Simulation summary

With r2SCAN+D3(BJ), we obtain for Pt3 Se6 Te2 Ti1 in P3m1 (lattice parameters set to HfPt$_{3}$Se$_{6}$Te$_{2}$ values) a magnetization M of 0.0 μB/atom.